At the PBEsol on r2SCAN+rVV10 geometries level, a vacuum-separated Hf0.5Zr0.5O2 (-111) slab containing 6 cation layers and constructed from the monoclinic structure (space group P21/c) (Hf and Zr in alternate planes, bare, doped with 2 Sc for Hf and 1 O vacancy per 44 Å² cell, dopants in the second cation layer) (remark: the same calculation in r2SCAN+rVV10 missed its lab check; includes a move of the O vacancy to the surface) shows a segregation energy from the film center, negative if favorable of -0.291 eV per Sc. According to rev-vdW-DF2, Al(EtCp)Cl2 adsorbed on Al-terminated NiAl(100) (remark: this method missed its lab check; an adsorbate's ring lies on the surface, and has nearly left its metal) has an adsorption energy (negative values indicate binding) of -3.32 eV and a formation energy relative to Al(s), CH4(g), HCl(g) and H2(g) of 1.40 eV. According to r2SCAN+rVV10 with HSE06 band edges, copper at an interstitial site in ordered Mg0.75Cd0.25Te (P-43m, #215) (an ordered alloy) (remark: a lower state may be missing; spin-orbit coupling matters here, and is left out; less sure for a partly filled d or f shell; the host's gap may be too narrow) has an ε(+1/-1) − Ev of 2.40 eV and an Ec − ε(+1/-1) of 0.35 eV. At the DFT-HSE06 level, silver at an interstitial site in zinc blende ZnS (in the lowest form on its migration path) (remark: a rival form or path lies close; not checked against measurements) shows a trace of the relaxation volume tensor for q = +1, EF at the VBM of 19.3 Å3 and a relaxation volume at charge +1, Fermi level at the bottom of the conduction band of 29.4 Å3. According to HSE06 on r2SCAN geometries, a Ga atom (bonded to 5 O at 1.83 to 2.18 Å) in indium gallium oxide (amorphous, 1 In per 5 Ga) (defect-free, quenched sample 3) (remark: such values missed their lab check; a learned potential made the glass) has a NQCC C_Q for Ga-71 of -20.8 MHz. According to ωB97M-V/SMD//B3LYP-D4, the reaction of HOCl with SiH2(OH)(PH2) in water to give HCl and SiH2(OH)(OPH2) (undissociated molecules at 1 mol/L in pure water, no explicit solvent) (remark: checked against only a few measurements) has a reaction free energy at 25 °C of -314.1 kJ mol⁻¹ and a change in electronic energy on reaction of -318.5 kJ mol⁻¹. According to DFT-r2SCAN, AlAs (space group F-43m) doped with S to 1.4×10²¹ cm⁻³ (6.25% substitution of As) (periodic array of neutral dopants, at the undoped r2SCAN lattice, no spin-orbit coupling) (remark: the same calculation in HSE06 missed its lab check) has a Fermi level position with respect to the valence band edge (EF − Ev) of 2.326 eV, an electron optical mass of 0.438 m0 and an intraband plasma frequency of 2.07 eV. According to r2SCAN ΔSCF on r2SCAN+rVV10 geometries, a surface Cu atom (bonded to 2 H and 9 Cu; 0.1 Å above the adsorbate-free surface's top heavy atom) beside the adsorbed product of the step SiH2* → SiH* + H* (earlier: SiH4 dissociates at its bond to H, then the fragment gives H to the face) on bare Cu(111) (coverage 1.14 per nm²) (remark: its lab check passed, but had no case like this; the product may have lower forms) has a binding energy of the Cu 2p3/2 photoemission line (zero at the Fermi level, calibrated using one measured line) of 932.83 eV, a Cu 2p3/2 relative binding energy (substrate line set to zero) of 0.02 eV, a Cu 2p3/2 CLS in the initial-state approximation, relative to the substrate peak of 0.05 eV and a final-state (screening) contribution to the Cu 2p3/2 binding energy shift from the substrate line of -0.03 eV. At the r2SCAN ΔSCF on r2SCAN+rVV10 geometries level, a C atom (bonded to 2 H, N and C; one of 4 alike) of intact adsorbed Hf(NEtMe)4 on clean (010)-oriented NiSi surface (Pnma convention, b shorter than a and c) (coverage 0.44 per nm²) (remark: not checked against measurements; the thin slab distorts; the surface is metastable, as it has a lower form; the hole is probably overscreened in this small cell; a charge-transfer final state, so the main line may lie higher) shows a core-level C 1s binding-energy shift (relative to C bonded to 2 H, N and C in gaseous Hf(NEtMe)4, after adding the adsorbate-free surface's work function) of 0.31 eV and a final-state (screening) part of the C 1s shift (relative to C bonded to 2 H, N and C in gaseous Hf(NEtMe)4, after adding the adsorbate-free surface's work function) of -1.42 eV. According to DFT-r2SCAN, an O atom (bonded to 4 In at 2.10 to 2.45 Å) in a-In2O3 (defect-free, quenched sample 5) (remark: such values missed their lab check; a learned potential made the glass) has an electric quadrupole coupling constant C_Q of the O-17 nucleus of -3.54 MHz and an EFG asymmetry parameter η of 0.58. According to PBEsol at r2SCAN's lattice, a sulfur–bismuth defect pair (S_Si–Bi_Si) in elemental silicon (charge +1, C3v symmetry) has an average S–Si bond length (3 bonds of the defect S, 64-site supercell, single k-point) of 2.308 Å. At the TASK level, C on Si's site with added H near the interface of nitrided SiO2 on 4H-SiC(11-20) (6.8 Å into the 4H-SiC from interface 1) (remark: one site in one model; shallow levels aren't counted; the passivant doesn't stay bonded at the defect) shows a thermodynamically stable charge state with EF at the 4H-SiC valence band maximum of 1 e and a lowest-formation-energy charge state at the 4H-SiC conduction band minimum of -1 e.